Relaxed structures from a DFT study of interstitial O near the interface of Al2O3 on cation-terminated In0.5Ga0.5As(001)

They can include metastable forms and reference structures, such as a clean host or a free molecule. Learned potentials proposed many of the starting structures, and made any amorphous part.

A periodic cell (Al58As48Ga28H2In28O99), relaxed in r2SCAN:
263
Lattice="11.849 0 0 0 11.7451 0 0.4268 0.5867 31.418" pbc="T T T"
Ga 9.095 3.127 0.032
In 6.553 5.737 0.001
In 0.63 0.11 0.104
O 7.955 10.605 0.095
Ga 2.708 3.403 0.244
In 11.474 6.585 0.246
In 6.222 11.743 0.586
Ga 3.028 9.125 0.834
Ga 9.034 9.308 0.84
As 4.443 4.8 1.52
As 10.274 4.702 1.629
As 7.71 1.826 1.664
As 1.781 1.715 1.835
As 1.612 7.453 1.799
As 7.588 7.51 1.759
As 10.627 10.801 1.866
As 4.466 10.59 2.066
In 0.081 3.23 3.1
In 5.975 3.291 3.063
Ga 9.095 0.381 3.219
Ga 3.143 6.092 3.204
Ga 8.932 6.08 3.228
In 6.053 8.945 3.341
In 0.15 9.113 3.285
Ga 3.058 0.351 3.416
As 1.726 4.633 4.629
As 7.699 10.555 4.624
As 4.521 1.812 4.714
As 10.365 1.849 4.718
As 7.568 4.642 4.688
As 10.354 7.579 4.655
As 4.37 7.582 4.764
As 1.722 10.549 4.795
In 6.087 0.251 6.132
In 0.135 6.128 6.112
Ga 9.011 9.076 6.122
In 11.926 0.308 6.169
Ga 3.077 3.216 6.153
Ga 8.962 3.235 6.18
In 6.018 6.124 6.187
Ga 3.065 9.088 6.238
As 7.63 1.735 7.645
As 1.707 1.757 7.627
As 4.413 4.666 7.649
As 10.359 4.692 7.614
As 1.682 7.601 7.645
As 7.625 7.634 7.61
As 10.341 10.546 7.616
As 4.46 10.567 7.636
Ga 3.064 0.279 9.085
Ga 8.987 0.258 9.099
In 6.016 3.198 9.11
In 11.935 3.206 9.099
Ga 3.05 6.134 9.094
Ga 8.994 6.162 9.068
In 6.021 9.075 9.111
In 11.916 9.072 9.097
As 7.627 4.702 10.542
As 1.667 10.558 10.536
As 4.409 1.739 10.573
As 10.349 1.72 10.572
As 1.665 4.704 10.562
As 4.424 7.575 10.563
As 10.341 7.588 10.58
As 7.621 10.54 10.573
In 6.045 0.296 12.03
Ga 3.023 3.228 11.995
Ga 8.985 3.23 12.001
Ga 3.001 9.04 11.957
Ga 8.958 9.04 12.029
In 11.934 0.249 12.067
In 6.043 6.14 12.066
In 11.933 6.137 12.089
As 4.383 10.501 13.351
As 1.639 1.822 13.48
As 7.619 1.817 13.483
As 10.346 4.635 13.546
As 4.407 4.654 13.479
As 1.659 7.649 13.542
As 10.305 10.488 13.495
As 7.644 7.584 13.573
Ga 3.058 12.018 14.734
Ga 8.973 0.295 14.881
Ga 3.04 6.117 14.92
In 5.967 9.126 14.886
In 5.952 3.19 15.007
In 11.903 3.205 15.113
Ga 8.998 6.055 15.062
In 11.792 8.987 15.059
As 1.592 10.7 16.192
As 4.474 1.467 16.321
As 7.439 10.762 16.286
As 4.483 7.55 16.371
As 10.329 1.574 16.509
As 7.634 4.523 16.532
As 1.746 4.712 16.472
As 10.357 7.435 16.67
Ga 2.884 9.048 17.383
Ga 8.731 9.109 17.479
Ga 3.029 2.902 17.605
In 6.398 6.423 17.785
In 0.389 0.456 18.008
Ga 8.838 2.791 18.045
O 1.508 7.997 18.12
In 6.067 0.377 18.262
In 0.463 6.189 18.283
O 7.358 8.148 18.369
O 1.569 2.117 18.554
O 4.311 3.319 18.916
O 7.797 1.486 18.977
H 9.591 3.687 19.06
O 2.808 10.012 19.063
O 8.72 10.161 19.1
O 3.346 5.999 19.484
O 4.322 0.688 19.558
Al 1.355 8.972 19.563
O 0.648 4.615 19.728
Al 7.21 9.269 19.747
O 5.729 10.244 19.673
Al 4.561 4.823 19.77
O 6.058 5.805 19.778
O 11.517 9.351 19.819
O 11.589 11.785 19.939
Al 1.082 2.951 20.034
Al 10.163 10.63 20.115
Al 4.035 10.777 20.122
O 11.795 6.958 20.442
Al 4.299 2.247 20.523
Al 7.957 1.448 20.811
O 11.414 2.491 20.821
O 6.225 2.181 20.949
O 2.276 8.298 20.915
O 2.538 2.964 21.021
Al 3.088 6.781 20.976
O 9.502 0.451 21.141
Al 0.437 5.5 21.225
O 7.195 8.173 21.179
Al 11.021 8.333 21.312
O 4.716 4.01 21.36
Al 6.203 6.673 21.351
O 9.589 9.488 21.358
Al 11.404 0.835 21.634
O 8.528 3.068 21.565
O 3.204 10.596 21.77
Al 10.274 3.273 21.971
Al 6.689 3.647 21.971
O 2.104 5.64 21.971
O 4.547 6.87 21.961
O 4.163 1.256 22.085
O 7.273 11.96 22.074
O 10.947 4.899 22.227
O 1.234 0.904 22.376
Al 3.053 4.05 22.403
O 6.912 5.399 22.376
Al 2.181 9.218 22.435
O 9.926 7.378 22.456
Al 8.516 8.526 22.467
O 0.359 9.038 22.501
Al 5.824 1.117 22.585
Al 8.961 11.505 22.85
Al 2.845 12.052 22.824
O 10.861 11.421 23.007
O 11.022 2.322 23.27
O 6.473 2.61 23.438
Al 10.28 6.023 23.487
O 1.614 3.727 23.588
O 2.916 8.067 23.594
O 8.584 9.939 23.638
O 4.162 4.678 23.698
Al 1.071 2.037 23.792
Al 3.838 6.508 23.782
O 7.653 7.661 23.808
Al 11.831 10.219 23.785
O 8.891 1.181 23.98
O 1.829 10.313 24.029
Al 7.234 5.987 24.063
O 8.959 5.185 24.268
O 5.234 12.191 24.267
O 2.775 1.228 24.37
O 11.765 6.362 24.42
O 5.358 6.771 24.641
Al 7.4 1.758 24.661
Al 1.192 5.102 24.69
Al 10.346 1.701 24.943
O 6.537 11.982 24.934
Al 8.188 8.928 25.062
Al 2.448 8.95 25.052
O 12.114 1.462 25.244
Al 5.077 4.483 25.206
O 6.816 4.722 25.232
O 2.64 5.947 25.201
O 11.052 9.571 25.222
O 6.408 9.447 25.414
O 9.503 7.598 25.564
Al 8.555 4.143 25.74
Al 11.434 7.779 25.68
Al 3.906 1.262 25.795
O 10.268 3.369 25.833
Al 5.447 8.07 25.84
O 4.733 2.908 25.999
O 7.884 2.513 26.118
O 1.281 8.326 26.189
O 3.779 8.692 26.167
O 9.778 0.523 26.332
O 1.062 4.308 26.281
Al 6.29 10.885 26.483
O 8.579 9.752 26.662
Al 10.326 10.535 26.674
Al 0.867 1.039 26.806
O 4.556 5.319 26.825
O 4.769 11.766 26.815
Al 2.644 5.103 26.957
Al 9.424 6.646 27.038
O 11.183 6.568 27.028
O 6.635 7.384 27.035
O 12.165 11.177 27.026
O 2.536 1.416 27.077
Al 11.486 3.647 27.107
O 8.705 5.079 27.26
Al 8.554 1.361 27.486
Al 2.652 8.084 27.557
O 7.123 12.037 27.616
Al 4.865 3.673 27.732
O 11.666 2.047 27.875
O 1.968 6.451 27.941
Al 7.707 8.766 28.003
O 3.097 3.81 28.149
Al 5.621 6.329 28.095
O 10.85 9.491 28.186
O 6.091 9.682 28.158
Al 12.158 6.22 28.423
O 4.218 7.543 28.375
O 6.235 4.666 28.508
O 8.943 7.477 28.457
Al 5.429 12.26 28.537
O 4.942 2.199 28.627
O 8.69 2.752 28.604
Al 0.455 10.382 28.557
Al 3.087 1.984 28.734
Al 7.979 4.301 28.745
O 11.794 4.511 28.688
O 2.052 9.522 28.652
O 9.388 12.157 28.95
Al 10.831 1.318 29.3
Al 5.253 8.619 29.311
O 3.7 11.992 29.256
Al 10.032 8.521 29.447
O 8.433 9.556 29.449
O 11.518 7.24 29.643
O 6.293 7.224 29.676
Al 8.097 11.238 29.733
O 11.967 11.707 29.725
Al 3.061 10.502 29.765
O 1.749 2.182 29.925
Al 0.678 3.587 30.048
O 6.454 11.93 29.997
O 8.335 4.838 30.448
O 4.292 9.433 30.505
O 10.963 2.68 30.565
H 4.146 3.393 30.651
O 1.513 4.723 31.087
O 10.467 8.804 31.166
O 2.205 10.713 31.283

A periodic cell (Al58As48Ga28H2In28O99), relaxed in r2SCAN:
263
Lattice="11.849 0 0 0 11.7451 0 0.4268 0.5867 31.418" pbc="T T T"
In 0.498 0.119 0.089
Ga 9.095 3.138 0.085
O 7.887 10.594 0.132
Ga 2.68 3.33 0.247
In 11.428 6.623 0.278
In 6.152 0.07 0.473
Ga 2.939 9.184 0.88
Ga 8.987 9.285 0.859
As 4.405 4.77 1.502
As 7.668 1.824 1.663
As 10.267 4.716 1.656
As 1.709 1.688 1.841
As 1.562 7.479 1.828
As 7.548 7.479 1.754
As 10.567 10.788 1.89
As 4.447 10.647 2.031
In 0.066 3.237 3.124
In 5.942 3.292 3.07
Ga 9.044 0.38 3.23
Ga 3.123 6.097 3.187
Ga 8.902 6.082 3.245
In 6.024 8.975 3.299
In 0.105 9.125 3.323
Ga 3.03 0.366 3.412
As 1.713 4.649 4.635
As 7.663 10.555 4.631
As 4.49 1.821 4.722
As 10.334 1.852 4.718
As 7.541 4.64 4.696
As 4.355 7.601 4.736
As 10.318 7.581 4.677
As 1.708 10.559 4.8
In 6.061 0.26 6.136
In 0.119 6.138 6.121
Ga 8.984 9.084 6.136
In 11.911 0.322 6.17
Ga 3.063 3.232 6.162
Ga 8.944 3.238 6.187
In 5.998 6.147 6.175
Ga 3.051 9.091 6.234
As 7.616 1.738 7.649
As 1.696 1.767 7.63
As 4.407 4.684 7.648
As 10.347 4.695 7.618
As 1.675 7.609 7.649
As 7.607 7.639 7.619
As 4.445 10.569 7.639
As 10.33 10.555 7.617
Ga 3.058 0.288 9.086
Ga 8.983 0.267 9.102
In 6.013 3.216 9.108
In 11.931 3.218 9.106
Ga 3.048 6.146 9.099
Ga 8.988 6.17 9.071
In 6.014 9.088 9.12
In 11.914 9.087 9.097
As 7.629 4.71 10.548
As 1.669 10.567 10.541
As 4.413 1.75 10.569
As 10.351 1.727 10.577
As 1.669 4.713 10.566
As 4.425 7.582 10.571
As 10.344 7.597 10.578
As 7.624 10.548 10.577
In 6.054 0.314 12.03
Ga 3.036 3.239 11.995
Ga 8.995 3.241 12.006
Ga 8.967 9.05 12.03
Ga 3.009 9.052 11.963
In 11.943 0.262 12.074
In 6.052 6.152 12.074
In 11.943 6.154 12.089
As 4.4 10.512 13.351
As 1.662 1.829 13.482
As 7.636 1.826 13.488
As 10.363 4.649 13.546
As 4.419 4.662 13.486
As 1.673 7.659 13.548
As 10.321 10.491 13.497
As 7.658 7.596 13.577
Ga 3.081 0.279 14.74
Ga 8.995 0.3 14.882
Ga 3.058 6.131 14.928
In 5.989 9.147 14.891
In 5.973 3.202 15.01
In 11.938 3.227 15.105
Ga 9.024 6.075 15.063
In 11.813 9.001 15.068
As 1.623 10.706 16.203
As 4.507 1.47 16.325
As 7.465 10.773 16.298
As 4.506 7.569 16.376
As 10.376 1.585 16.486
As 7.655 4.547 16.525
As 1.775 4.723 16.484
As 10.388 7.444 16.681
Ga 2.912 9.06 17.408
Ga 8.766 9.123 17.488
Ga 3.078 2.915 17.609
In 6.431 6.454 17.784
In 0.435 0.489 18.003
Ga 8.893 2.823 17.998
O 1.537 8.015 18.155
In 6.099 0.397 18.279
In 0.506 6.199 18.311
O 7.396 8.169 18.392
O 1.628 2.131 18.564
O 7.874 1.495 18.917
O 4.351 3.331 18.92
H 9.665 3.711 19.009
O 2.845 10.024 19.088
O 8.77 10.178 19.106
O 3.377 6.017 19.487
O 4.354 0.701 19.592
Al 1.384 9.002 19.592
O 5.758 10.258 19.674
O 0.746 4.626 19.762
Al 4.595 4.838 19.762
O 6.083 5.835 19.775
Al 7.251 9.304 19.761
O 11.535 9.342 19.848
O 11.688 11.766 19.934
Al 1.176 2.956 20.055
Al 10.219 10.64 20.116
Al 4.071 10.789 20.15
O 11.806 6.955 20.474
Al 4.405 2.246 20.56
Al 8.049 1.475 20.739
O 11.501 2.498 20.819
O 6.307 2.201 20.879
O 2.291 8.317 20.949
Al 3.115 6.806 20.973
O 9.613 0.485 21.105
O 2.63 2.924 21.066
O 7.215 8.207 21.197
O 4.789 4.024 21.345
Al 0.483 5.509 21.25
Al 6.215 6.713 21.344
Al 11.036 8.341 21.343
O 9.607 9.524 21.385
O 8.605 3.099 21.48
Al 11.471 0.835 21.616
O 3.221 10.614 21.795
Al 10.331 3.279 21.941
Al 6.738 3.705 21.875
O 7.385 11.935 21.924
O 2.155 5.655 21.985
O 4.567 6.912 21.965
O 4.336 1.203 22.167
O 10.986 4.906 22.234
O 6.962 5.454 22.348
O 1.291 0.913 22.383
Al 3.091 4.055 22.42
O 9.92 7.393 22.482
Al 8.511 8.547 22.483
O 0.374 9.037 22.536
Al 2.2 9.237 22.48
Al 6.02 1.104 22.598
Al 9.028 11.494 22.795
Al 2.917 12.095 22.827
O 10.911 11.427 23.007
O 11.046 2.316 23.254
O 6.569 2.723 23.325
Al 10.312 6.026 23.495
O 1.622 3.733 23.589
O 2.919 8.079 23.643
O 4.174 4.705 23.674
O 8.625 9.954 23.652
Al 1.068 2.045 23.786
Al 3.812 6.514 23.755
Al 11.851 10.22 23.822
O 8.887 1.162 23.942
O 7.651 7.695 23.884
Al 7.282 5.984 24.05
O 1.838 10.319 24.079
O 8.976 5.179 24.241
O 6.209 0.528 24.374
O 2.824 1.294 24.358
O 11.796 6.345 24.437
O 5.438 9.481 24.398
Al 7.392 1.822 24.562
Al 1.212 5.079 24.723
O 5.312 6.684 24.691
Al 10.345 1.682 24.909
Al 8.398 8.902 25.077
Al 2.472 8.971 25.115
O 12.12 1.433 25.234
Al 5.06 4.695 25.235
O 2.661 5.913 25.233
O 11.037 9.558 25.24
O 6.834 4.766 25.258
O 6.545 9.671 25.438
O 9.571 7.537 25.546
Al 8.567 4.148 25.715
Al 11.477 7.753 25.708
Al 5.39 8.166 25.705
O 10.275 3.363 25.79
Al 3.702 1.507 25.886
Al 6.079 11.36 25.856
O 7.88 2.519 26.047
O 4.636 3.063 25.975
O 1.282 8.322 26.219
O 9.774 0.499 26.287
O 1.065 4.287 26.312
O 3.753 8.669 26.278
O 4.577 11.851 26.557
O 8.62 9.682 26.684
Al 10.325 10.519 26.711
Al 0.767 1.048 26.846
O 4.541 5.389 26.91
Al 2.645 5.103 27.014
O 6.529 7.539 27.003
O 2.411 1.514 27.133
Al 11.45 3.662 27.103
Al 9.436 6.641 27.061
O 11.193 6.553 27.061
O 12.132 11.172 27.076
O 6.967 12.085 27.228
O 8.75 5.052 27.256
Al 8.485 1.304 27.381
Al 2.644 8.079 27.639
Al 4.878 3.695 27.746
O 11.566 2.058 27.878
O 1.944 6.443 27.986
Al 7.617 8.834 28.021
Al 5.601 6.391 28.098
O 3.123 3.824 28.222
O 10.841 9.456 28.214
O 8.873 7.474 28.437
O 6.062 9.751 28.437
Al 5.435 12.128 28.382
O 4.94 2.119 28.484
O 8.749 2.688 28.538
O 6.274 4.669 28.479
Al 12.142 6.198 28.471
O 4.169 7.549 28.513
Al 0.398 10.398 28.628
Al 8.008 4.249 28.722
O 11.772 4.488 28.7
O 1.992 9.521 28.714
Al 3.104 1.976 28.767
O 9.264 12.07 28.838
O 3.729 11.922 29.159
Al 10.628 1.367 29.255
Al 5.224 8.6 29.445
Al 9.99 8.483 29.452
O 8.443 9.513 29.495
O 6.287 7.186 29.7
O 11.44 7.186 29.681
O 11.794 11.748 29.739
Al 3.052 10.489 29.782
Al 8.088 11.169 29.789
O 6.536 12.043 29.85
O 1.734 2.133 29.926
Al 0.653 3.537 30.038
O 8.34 4.776 30.435
O 10.906 2.667 30.571
O 4.225 9.419 30.613
H 4.138 3.259 30.695
O 1.501 4.658 31.079
O 10.453 8.818 31.174
O 2.164 10.787 31.269
In 6.968 6.256 31.411

A periodic cell (Al58As48Ga28H2In28O99), relaxed in r2SCAN:
263
Lattice="11.849 0 0 0 11.7451 0 0.4268 0.5867 31.418" pbc="T T T"
In 0.495 0.119 0.087
Ga 9.096 3.138 0.087
O 7.886 10.593 0.131
Ga 2.68 3.329 0.247
In 11.428 6.622 0.278
In 6.152 0.07 0.472
Ga 2.938 9.185 0.879
Ga 8.987 9.284 0.859
As 4.405 4.769 1.502
As 7.668 1.823 1.663
As 10.268 4.716 1.657
As 1.708 1.687 1.84
As 1.563 7.479 1.828
As 7.548 7.478 1.754
As 10.567 10.787 1.89
As 4.447 10.646 2.03
In 0.067 3.236 3.124
In 5.943 3.291 3.07
Ga 9.044 0.379 3.23
Ga 3.123 6.096 3.187
Ga 8.903 6.081 3.245
In 6.024 8.975 3.298
In 0.105 9.124 3.323
Ga 3.03 0.366 3.411
As 1.713 4.648 4.635
As 7.663 10.554 4.632
As 4.49 1.82 4.722
As 10.334 1.852 4.719
As 7.541 4.639 4.696
As 4.355 7.601 4.736
As 10.319 7.58 4.677
As 1.708 10.558 4.8
In 6.061 0.26 6.136
In 0.12 6.137 6.121
Ga 8.984 9.084 6.136
In 11.911 0.322 6.17
Ga 3.063 3.232 6.162
Ga 8.944 3.238 6.187
In 5.998 6.146 6.175
Ga 3.051 9.09 6.233
As 7.616 1.738 7.649
As 1.696 1.767 7.63
As 4.407 4.683 7.648
As 10.348 4.694 7.619
As 1.675 7.608 7.649
As 7.607 7.638 7.619
As 4.446 10.568 7.639
As 10.331 10.555 7.617
Ga 3.058 0.288 9.086
Ga 8.983 0.267 9.102
In 6.014 3.215 9.108
In 11.931 3.218 9.106
Ga 3.048 6.145 9.099
Ga 8.989 6.169 9.071
In 6.014 9.088 9.12
In 11.914 9.086 9.097
As 7.629 4.709 10.548
As 1.669 10.566 10.541
As 4.413 1.749 10.569
As 10.351 1.727 10.578
As 1.669 4.712 10.566
As 4.425 7.582 10.571
As 10.344 7.597 10.578
As 7.624 10.548 10.577
In 6.055 0.313 12.03
Ga 3.036 3.238 11.995
Ga 8.995 3.241 12.006
Ga 8.967 9.05 12.03
Ga 3.009 9.052 11.963
In 11.943 0.262 12.074
In 6.052 6.152 12.074
In 11.943 6.154 12.09
As 4.4 10.512 13.351
As 1.663 1.829 13.482
As 7.636 1.825 13.488
As 10.363 4.649 13.546
As 4.419 4.662 13.486
As 1.674 7.659 13.548
As 10.321 10.491 13.497
As 7.659 7.596 13.576
Ga 3.081 0.279 14.74
Ga 8.996 0.3 14.882
Ga 3.058 6.131 14.928
In 5.989 9.146 14.891
In 5.973 3.201 15.01
In 11.938 3.227 15.105
Ga 9.024 6.074 15.064
In 11.813 9.001 15.068
As 1.623 10.706 16.203
As 4.507 1.47 16.326
As 7.466 10.773 16.298
As 4.506 7.569 16.377
As 10.376 1.586 16.486
As 7.654 4.547 16.524
As 1.775 4.723 16.485
As 10.388 7.444 16.681
Ga 2.913 9.06 17.408
Ga 8.766 9.123 17.488
Ga 3.078 2.915 17.609
In 6.431 6.454 17.784
In 0.435 0.489 18.003
Ga 8.893 2.823 17.998
O 1.537 8.015 18.155
In 6.1 0.396 18.279
In 0.506 6.199 18.312
O 7.397 8.169 18.392
O 1.629 2.131 18.564
O 7.875 1.495 18.917
O 4.352 3.331 18.92
H 9.665 3.712 19.009
O 2.845 10.024 19.088
O 8.77 10.178 19.107
O 3.378 6.017 19.487
O 4.354 0.701 19.592
Al 1.384 9.002 19.592
O 5.758 10.258 19.674
O 0.747 4.626 19.762
Al 4.595 4.838 19.762
O 6.084 5.835 19.775
Al 7.251 9.304 19.761
O 11.535 9.342 19.847
O 11.688 11.766 19.935
Al 1.176 2.956 20.055
Al 10.219 10.64 20.117
Al 4.071 10.789 20.15
O 11.807 6.955 20.474
Al 4.405 2.247 20.56
Al 8.049 1.475 20.739
O 11.502 2.498 20.819
O 6.307 2.201 20.879
O 2.291 8.317 20.949
Al 3.116 6.806 20.973
O 9.613 0.486 21.105
O 2.63 2.923 21.066
O 7.215 8.207 21.198
O 4.79 4.024 21.345
Al 0.484 5.509 21.25
Al 6.216 6.713 21.344
Al 11.037 8.341 21.343
O 9.607 9.524 21.385
O 8.606 3.099 21.481
Al 11.472 0.835 21.617
O 3.222 10.614 21.795
Al 10.331 3.279 21.941
Al 6.739 3.705 21.875
O 7.386 11.935 21.924
O 2.156 5.655 21.985
O 4.567 6.912 21.965
O 4.337 1.203 22.167
O 10.987 4.906 22.234
O 6.962 5.454 22.348
O 1.291 0.913 22.383
Al 3.092 4.055 22.42
O 9.921 7.393 22.482
Al 8.511 8.547 22.483
O 0.375 9.037 22.536
Al 2.2 9.237 22.48
Al 6.02 1.104 22.598
Al 9.028 11.494 22.795
Al 2.917 12.095 22.827
O 10.911 11.428 23.008
O 11.046 2.316 23.253
O 6.569 2.723 23.325
Al 10.313 6.026 23.495
O 1.622 3.732 23.589
O 2.919 8.078 23.644
O 4.175 4.705 23.674
O 8.625 9.954 23.653
Al 1.069 2.045 23.786
Al 3.814 6.514 23.755
Al 11.852 10.22 23.822
O 8.886 1.163 23.942
O 7.652 7.694 23.885
Al 7.283 5.984 24.05
O 1.838 10.319 24.079
O 8.977 5.179 24.241
O 6.208 0.528 24.374
O 2.825 1.294 24.358
O 11.797 6.345 24.436
O 5.439 9.482 24.398
Al 7.392 1.822 24.563
Al 1.213 5.079 24.723
O 5.313 6.684 24.691
Al 10.346 1.682 24.908
Al 8.399 8.901 25.077
Al 2.472 8.971 25.115
O 12.121 1.432 25.234
Al 5.06 4.695 25.235
O 2.662 5.912 25.234
O 11.037 9.557 25.24
O 6.835 4.766 25.258
O 6.546 9.671 25.438
O 9.571 7.535 25.546
Al 8.568 4.147 25.715
Al 11.478 7.753 25.708
Al 5.391 8.165 25.706
O 10.275 3.362 25.789
Al 3.701 1.507 25.886
Al 6.078 11.359 25.854
O 7.88 2.519 26.048
O 4.637 3.063 25.974
O 1.282 8.322 26.219
O 9.774 0.498 26.285
O 1.066 4.287 26.312
O 3.753 8.669 26.278
O 4.576 11.85 26.557
O 8.621 9.681 26.684
Al 10.326 10.518 26.712
Al 0.767 1.047 26.846
O 4.542 5.388 26.911
Al 2.646 5.103 27.014
O 6.53 7.538 27.003
O 2.411 1.514 27.133
Al 11.45 3.662 27.102
Al 9.437 6.639 27.061
O 11.194 6.552 27.061
O 12.131 11.172 27.076
O 6.966 12.084 27.227
O 8.752 5.05 27.255
Al 8.486 1.302 27.379
Al 2.644 8.079 27.639
Al 4.88 3.694 27.745
O 11.566 2.058 27.877
O 1.945 6.443 27.986
Al 7.617 8.832 28.021
Al 5.602 6.389 28.098
O 3.125 3.824 28.222
O 10.842 9.455 28.214
O 8.874 7.472 28.437
O 6.063 9.75 28.438
Al 5.435 12.128 28.381
O 4.941 2.119 28.483
O 8.758 2.686 28.539
O 6.277 4.667 28.478
Al 12.143 6.197 28.471
O 4.17 7.548 28.512
Al 0.397 10.4 28.629
Al 8.011 4.246 28.722
O 11.773 4.488 28.699
O 1.992 9.522 28.714
Al 3.105 1.976 28.767
O 9.263 12.067 28.836
O 3.729 11.922 29.158
Al 10.622 1.372 29.253
Al 5.224 8.599 29.445
Al 9.991 8.481 29.452
O 8.443 9.51 29.496
O 6.287 7.184 29.7
O 11.44 7.185 29.681
O 11.79 11.751 29.738
Al 3.052 10.489 29.782
Al 8.087 11.166 29.788
O 6.536 12.043 29.849
O 1.734 2.133 29.926
Al 0.653 3.536 30.037
O 8.341 4.774 30.435
O 10.906 2.668 30.572
O 4.224 9.419 30.612
H 4.138 3.256 30.695
O 1.501 4.658 31.078
O 10.454 8.817 31.174
O 2.163 10.787 31.268
In 6.969 6.254 31.41
